[r2SCAN+rVV10] molybdenite (molybdenum disulphide) in No. 194, La incorporated on the Mo sublattice: nearest-neighbor La-S distance (charge state 0) = 2.68 Å, displacement of La from the lattice site in charge state 0 = 0.01 Å, nearest-neighbor La-S distance (charge state -2) = 2.68 Å, displacement of La from the lattice site in charge state -2 = 0.02 Å, nearest-neighbor La-S distance (charge state -3) = 2.67 Å, displacement of La from the lattice site in charge state -3 = 0.03 Å